Computed values

La2Rh3IrGe4 (space group P-4m2)
functional: r2SCAN
ρλ product along the least favorable axis: 25.8 ×10⁻¹⁶ Ω m²

YMn6Si6 (space group P6/mmm)
functional: r2SCAN
plasma frequency: 2.05 eV
rms electron group velocity at E_F: 3.25 ×10⁵ m/s
ρλ: 39.3 ×10⁻¹⁶ Ω m²
smallest principal plasma frequency: 1.24 eV
largest principal plasma frequency: 2.35 eV
resistivity × MFP along the best axis: 30.2 ×10⁻¹⁶ Ω m²

Mo2NiPt (space group Pmmn)
functional: r2SCAN
Mo 4d partial density of states at the Fermi level per eV per Mo atom: 0.84
Ni 3d partial density of states at the Fermi level per eV per Ni atom: 0.76
Pt 5d partial density of states at the Fermi level per eV per Pt atom: 0.48

Ag2CuAlO4 (space group P2/m)
functional: r2SCAN+U
number of 4d electrons per silver atom in filled states: 9.7
centroid of the occupied Ag 4d PDOS (E_VBM = 0): -3.60 eV
number of 3d electrons per copper atom in filled states: 9.0
centroid of the occupied Cu 3d PDOS (E_VBM = 0): -5.10 eV
number of 3p electrons per aluminum atom in filled states: 0.6
centroid of the occupied Al 3p PDOS (E_VBM = 0): -4.84 eV